Compound	Functional	Result
SiC (wurtzite, doping 1E+16 cm⁻³, layer thickness 6 µm)	Quantum ESPRESSO (PBE)	breakdown voltage VB 679 V; E_max at breakdown 1.66 MV/cm; field strength for an electron impact ionisation rate of 10⁴ per cm 1.75 MV/cm; electron drift velocity at the breakdown field 1.17 10⁷ cm/s
40 µm, 2 × 10¹⁵ cm⁻³ doped 4H-GaN epilayer	VASP (mBJ)	breakdown voltage VB 7060 V; field strength for an electron impact ionisation rate of 10⁴ per cm 4.25 MV/cm
20 µm thick 2H-AlGaN2 layer with a doping concentration of 4 × 10¹⁵ cm⁻³	VASP (PBE)	breakdown voltage VB 4170 V; E_max at breakdown 2.91 MV/cm; log10 tunneling leakage at breakdown -6.07 A/cm²; hole ionization threshold 4.01 eV
10-micron film of diamond-structure carbon containing 5 × 10¹⁵ dopants per cm³	PBE bands corrected to HSE06 with PBE electron-phonon scattering, in energy-diffusion and device equations	breakdown voltage VB 1910 V